Simulation summary

At the r²SCAN level, an O atom (bonded to 2 Ga and 1 Zn; 2.84 Å from the defect) at an O vacancy holding one H (charge +1; as H on metal; the missing O was bonded to 2 Ga and 2 Zn; nearest metals Zn at 1.8 Å, Zn at 2.0 Å, Ga at 2.5 Å, Zn at 3.0 Å and Ga at 3.0 Å) in amorphous Ga-Zn mixed oxide with a molar Ga-to-Zn ratio of 1:1 (remark: such values missed their lab check; a learned potential made the glass) shows a C_Q(¹⁷O) of 4.67 MHz and a η (EFG) of 0.78.
At the HSE06 ΔSCF on r²SCAN geometries level, an In atom (with a share of the trapped electrons; neighbours O at 2.08, 2.11 and 2.21 Å; nearest metal Ga at 2.74 Å; 1.24 Å from the defect) at an O vacancy (charge 0; the missing O was bonded to 1 In, 2 Ga and 1 Zn; nearest metals In at 1.2 Å, Ga at 1.7 Å, Ga at 2.3 Å, Zn at 2.6 Å and In at 3.6 Å) in a-InGaZnO4 cooled at a rate of 270 × 10¹² K/s (remark: not checked against measurements; a learned potential made the glass) shows an E_B(In 3d) − ⟨E_B(In 3d, defect-free film)⟩ of -0.23 eV.
According to rev-vdW-DF2, the reaction Si2* → 2 Si* on Co/Si-terminated CoSi(100) (remark: the saddle has no imaginary mode on a rigid slab) has a stretched Si–Si distance of the dissociating bond in the transition state of 3.28 Å, a net Bader charge of the adsorbate at the transition state of 0.33 e and a ZPE difference between transition state and initial state of -0.01 eV.
At the r²SCAN on HSE06 geometries level, a nickel-for-gallium substitution in β-Ga2O3 in C2/m (charge 0, spin 1/2, on the Ga site with 6 O at a mean 2.00 Å, about C1 symmetry, nucleus: Ga with 6 O at 1.90 to 2.12 Å, 3.04 Å from the atom with the most spin) shows a ⁶⁹Ga quadrupolar coupling constant C_Q of 13.2 MHz and a spin density integrated over the atom's Voronoi cell of 0.001 electrons.